formula	space group	functional	result
As4Nb3Ta	C2, no. 5	r2SCAN	mean distance from Ta to its 6 nearest neighbours 2.623 Å; mean distance from Nb to its 6 nearest neighbours 2.626 Å
LiNbO8Ta2	C2, no. 5	r2SCAN	mean distance from Ta to its 6 nearest neighbours 1.998 Å; mean distance from Nb to its 6 nearest neighbours 2.018 Å
In2NbO8Ta	P2, no. 3	r2SCAN	mean distance from Ta to its 6 nearest neighbours 2.001 Å; mean distance from Nb to its 6 nearest neighbours 2.007 Å
TaNbAs2	Pc	r2SCAN	mean distance from Ta to its 6 nearest neighbours 2.621 Å; mean distance from Nb to its 6 nearest neighbours 2.623 Å
Mg2N3Ta	C2/m, no. 12	r2SCAN	mean distance from Ta to its 6 nearest neighbours 2.105 Å